First-principles data

interface of GaAs0.6875Sb0.3125 with In0.3125Al0.6875As on a (001) InP substrate
functional: HSE06 + SOC
CBM of In0.3125Al0.6875As relative to GaAs0.6875Sb0.3125: 0.446 eV
VBM of GaAs0.6875Sb0.3125 relative to In0.3125Al0.6875As: 0.635 eV
calculated band gap of GaAs0.6875Sb0.3125: 0.628 eV
calculated band gap of In0.3125Al0.6875As: 1.709 eV

amorphous SiO2/largely crystalline HfO2 with an oxide layer of 75% Ge and 25% Ce
functional: DFT (r2SCAN)
remark: a learned potential made the glass
threshold-voltage change (ΔVTH): -0.281 V
added thickness: 2.811 Å
energy per cation relative to the crystalline oxide: 0.413 eV

a-Si0.6Ga0.4O1.8 on top of 4H-SiC
functional: r²SCAN with hybrid band edges
remark: a learned potential made the glass; this method failed a lab check: barrier for electrons
conduction band offset (Si0.6Ga0.4O1.8 relative to 4H-SiC): 0.872 eV

Nb(110) on Pb-ended PbTiO3(100) (tetragonal perovskite structure)
functional: r²SCAN+rVV10
remark: this method failed its lab check
interface separation energy: 1.42 J/m²
effective work of adhesion min(W_sep, 2γ_metal): 1.42 J/m²
equilibrium wetting angle θeq: 115 deg

InAs0.3125P0.6875/In0.9375Al0.0625As on In0.6875Al0.3125As(001)
functional: HSE06 + SOC
CBM of In0.9375Al0.0625As relative to InAs0.3125P0.6875: -0.235 eV
VBM of InAs0.3125P0.6875 relative to In0.9375Al0.0625As: -0.307 eV
calculated band gap of InAs0.3125P0.6875: 0.997 eV
calculated band gap of In0.9375Al0.0625As: 0.455 eV

Pbca HfO2(010) on Pnma Ca2Ge(001)
functional: r²SCAN+rVV10
work of separation per unit area: 1.94 J/m²
closest atomic contact across the interface: 2.13 Å
interfacial dipole shift: 0.68 eV

Cmc21 Ge2ON2(110) on F-43m AlAs(110)
functional: r²SCAN+rVV10
work of separation per unit area: 1.25 J/m²
closest atomic contact across the interface: 1.73 Å
interfacial dipole shift: 0.21 eV

film of ZrNi3 (10-11) (P63/mmc) on CaMoO4 (101) (I41/a)
functional: r²SCAN+rVV10
remark: this method failed a lab check: work of separation
work of separation per unit area: 1.92 J/m²

Sc2Se3 (001) (Fddd) with a BaMg2As2 (0001) (P-3m1) overlayer
functional: r²SCAN+rVV10 with HSE06 band edges
VBM of BaMg2As2 relative to Sc2Se3: 0.32 eV
CBM of BaMg2As2 relative to Sc2Se3: 0.65 eV

AgGaTe2 (103) (I-42d) with an AgInSe2 (103) (I-42d) overlayer, lattice match 3
functional: hybrid DFT (HSE06)
remark: not checked against measurements
VBM of AgInSe2 relative to AgGaTe2: -0.56 eV
CBM of AgInSe2 relative to AgGaTe2: -0.73 eV

Zr3Co on ZnO(000-1)
functional: DFT (r2SCAN)
interfacial energy: -4.80 J/m²

Br_i at the Si0.5Ge0.5/Si(001) heterointerface, 1.69 × 10¹⁴ atoms per square centimeter
functional: DFT (r2SCAN)
remark: the alloy is an ordered stand-in
energy difference, interstitial in the Si interior minus principal interface site: 0.17 eV
ΔE (main interface site → interfacial interstitial site): 0.00 eV
energy change on moving from the main interface site to an interstitial site in the interior of Si0.5Ge0.5: -0.02 eV

Ta4AlC3 (0001) (P63/mmc)/CdP2 (100) (Pna21) interface
functional: r²SCAN+rVV10 with HSE06 band edges
remark: this method failed a lab check: a barrier's change between two metals on one substrate
n-type SBH: 0.84 eV
p-type SBH: 1.28 eV

AgInSe2 (110) (I-42d) with an InP (110) (F-43m) overlayer
functional: hybrid DFT (HSE06)
remark: not checked against measurements
VBM of InP relative to AgInSe2: 0.03 eV
CBM of InP relative to AgInSe2: 0.53 eV

InGaP2 (100) (P-4m2) [zincblende (110)] with a GaAs (110) (F-43m) overlayer, lattice match 3
functional: hybrid DFT (HSE06)
remark: this method missed its lab check
VBM of GaAs relative to InGaP2: 0.34 eV
CBM of GaAs relative to InGaP2: -0.11 eV
expt.: the interface of GaAs with Ga0.5In0.5P: conduction band offset = 108 meV (Ga0.5In0.5P's edge is the higher, composition x about 0.5, internal photoemission); the interface of In0.5Ga0.5P with GaAs: valence band offset = 0.24 eV (in size, capacitance profiling)

film of Sc2O2S (0001) (P63/mmc) on GaF3 (0001) (R-3c)
functional: r²SCAN+rVV10
closest atomic contact across the interface: 1.80 Å

1L-ZrS2/VSe2
functional: r²SCAN+rVV10
energy per unit area to separate the interface into unrelaxed slabs: 0.264 J/m²
interlayer spacing at the contact: 3.33 Å
WF of the contact: 5.225 eV
vacuum level shift on adding the 2D layer: 0.180 eV

MoSi2(001)/Si(110) junction with Pt replacing Mo at the interface, 1.59 × 10¹⁴ atoms per square centimeter
functional: hybrid DFT (HSE06)
remark: a lone dopant may differ; an idealized interface; the same calculation in r2SCAN failed its lab check
n-type SBH modulation by the interfacial dopant, relative to the undoped contact: 0.05 eV

AlNbO4 (001) (C2/m) with a CdZnTe2 (100) (P-4m2) [zincblende (110)] overlayer
functional: r²SCAN+rVV10 with HSE06 band edges
VBM of CdZnTe2 relative to AlNbO4: 3.52 eV
CBM of CdZnTe2 relative to AlNbO4: -0.07 eV

Co (0001)/AlN (10−10)
functional: r²SCAN+rVV10 with HSE06 band edges
n-type SBH: 3.02 eV

film of Ta (111) (Im-3m) on Sc2O2S (0001) (P63/mmc)
functional: r²SCAN+rVV10
remark: this method failed a lab check: work of separation
work of separation per unit area: 1.83 J/m²

Fd-3m ZnGa2O4(110) on Pnma LaInO3(001)
functional: r²SCAN+rVV10
work of separation per unit area: 2.41 J/m²
closest atomic contact across the interface: 1.84 Å
interfacial dipole shift: 1.32 eV

crystalline AgNi on amorphous HfO2 with 2 O/nm² between them
functional: DFT (r2SCAN)
remark: a learned potential made the glass; this method failed its lab check
effective gate work function φm,eff: 4.870 eV

a-Ta0.6Sc0.4O2.1 on top of 4H-SiC
functional: r²SCAN with hybrid band edges
remark: a learned potential made the glass; this method failed a lab check: barrier for electrons
conduction band offset (Ta0.6Sc0.4O2.1 relative to 4H-SiC): 0.617 eV

interface of In0.5625Al0.4375As0.125P0.875 with GaAs on a (001) GaAs substrate
functional: HSE06 + SOC
CBM of GaAs relative to In0.5625Al0.4375As0.125P0.875: -0.263 eV
VBM of In0.5625Al0.4375As0.125P0.875 relative to GaAs: -0.557 eV
calculated band gap of In0.5625Al0.4375As0.125P0.875: 2.124 eV
calculated band gap of GaAs: 1.304 eV

film of V2AlC (10-10) (P63/mmc) on SrS (100) (Fm-3m)
functional: r²SCAN+rVV10
closest atomic contact across the interface: 2.45 Å
interfacial dipole shift: 2.05 eV

film of CaMg2Sb2 (0001) (P-3m1) on BaS3 (101) (P-421m)
functional: r²SCAN+rVV10
work of separation per unit area: 0.71 J/m²
closest atomic contact across the interface: 2.47 Å
interfacial dipole shift: 0.17 eV

Mo3Zn on amorphous SiO2
functional: DFT (r2SCAN)
remark: a learned potential made the glass
effective gate work function φm,eff: 3.914 eV
vacuum work function of the electrode cleaved from the insulator: 4.104 eV
work per unit area to separate the interface without relaxation: 0.744 J/m²

interface of β-Al0.5Ga1.5O3 with β-AlIn0.5Ga0.5O3 on a (001) β-Al0.5Ga1.5O3 substrate
functional: a dielectric-dependent hybrid + SOC
remark: this method failed a lab check: barrier for holes
VBM of β-Al0.5Ga1.5O3 relative to β-AlIn0.5Ga0.5O3: -0.125 eV

AgScO2 (01-12) (R-3m) with a KZnF3 (100) (Pm-3m) overlayer
functional: r²SCAN+rVV10 with HSE06 band edges
VBM of KZnF3 relative to AgScO2: -2.41 eV
CBM of KZnF3 relative to AgScO2: 0.44 eV

β-Ga2O3 (100)–PtSn4 interface
functional: r²SCAN with HSE06 band edges
remark: this method failed its lab check
n-type SBH: 0.78 eV
p-type SBH: 3.40 eV

film of SiTe2 (10-10) (P-3m1) on CdSe (110) (F-43m)
functional: r²SCAN+rVV10
closest atomic contact across the interface: 2.88 Å
interfacial dipole shift: -0.47 eV